Computed values

La2CuCoO6 (P2_1/c) was studied in DFT (r2SCAN), where its energy of formation equals -2.41 eV per atom.